Simulation summary

formula, space group, functional, cell volume per atom [Å3/atom]
GeZn₂, Fm-3m, DFT-LDA, 16.8